Simulation summary

Crystal & Symmetry & Case & Method & Remark & Result \\
\hline
PrRh2Si2 & I4/mmm & - & PBEsol+U+SOC & - & magnetic moment 0.41 μB per atom \\
Ca2Sc2Sb2P (1 0 0) surface & I4/mmm & d_slab = 7.2 Å & HSE06 hybrid DFT & - & calculated band gap 0.00 eV \\
Sc3In5 & Cmmm & neutral Sc-on-In antisite (site 3 of 3), 32-atom cell & GGA-PBEsol & - & density of states within about 0.4 eV of the Fermi level 0.700 states/eV per atom \\
Zr2Ta4C5Si & Pm & Mn substituting for Ta (6-fold site), on 1 of 8 sublattice sites & SevenNet-l3i5 (machine-learned potential) & - & substitution energy 2.73 eV \\
FeAsSb & P2/m & - & GGA-PBEsol & - & density of states within about 0.4 eV of the Fermi level 0.651 states/eV per atom \\
SnGe5 & P21/m & Ga substituting for Sn, 1 in 8 & r2SCAN+SOC & - & density of states within about 0.4 eV of the Fermi level 0.105 states/eV per atom \\
V3Cr2Ru & P4/mmm & (110) surface, 8.2 Å film & r2SCAN meta-GGA & - & work function 4.81 eV \\
manganese aluminum (1 1 0) surface & Pm-3m & d_slab = 18.5 Å & r2SCAN+rVV10 & - & calculated band gap 0.00 eV \\
BaCuCoF6 (1 0 0) surface & C2 & d_slab = 11.2 Å & HSE06 hybrid DFT & - & ionization energy 7.06 eV \\
Cr4ZnC2P & P-6m2 & - & GGA-PBEsol & without LO-TO splitting & highest zone-center phonon 699 cm⁻¹ \\
TaNb2Mo3 & Pmma & - & SevenNet-0 (machine-learned potential) & - & shear modulus (Hill average) 34.29 GPa; Young's modulus (Hill average) 97.89 GPa; Poisson's ratio (Hill average) 0.427; longitudinal speed of sound in a polycrystal 5.039 km/s; transverse speed of sound in a polycrystal 1.793 km/s; elastic Debye temperature 236.0 K \\
Al8N2P4SbAs & Amm2 & - & PET-OMAD-S (machine-learned potential) & - & transverse speed of sound in a polycrystal 3.772 km/s; elastic Debye temperature 474.5 K \\
MgYSn2 & I4/mmm & neutral Mg antisite on the Sn site, 36-atom supercell, referenced to the pure elements & GGA-PBEsol & doubtful & formation energy 0.62 eV \\
SrAuSi & P63/mmc & neutral vacancy on the Si sublattice, 24-atom supercell, referenced to the pure elements & r2SCAN meta-GGA & - & formation energy 1.09 eV \\
LiBeN (0 0 1) surface & P21/c & d_slab = 4.7 Å & PBEsol+D3(BJ) & - & electron affinity 3.85 eV \\
Mn3Al10 & P63/mmc & - & r2SCAN+rVV10 & - & formation energy -0.22 eV per atom \\